Calculated properties

When the thallium silver aluminum fluoride TlAgAl2F8 in I4/mmm is calculated with r2SCAN meta-GGA (remark: doubtful: the cell and its end members may not have kept one structure), the ΔE_mix vs. P4/mmm TlAlF4 and P4/mmm AgAlF4 is 0.197 meV/atom.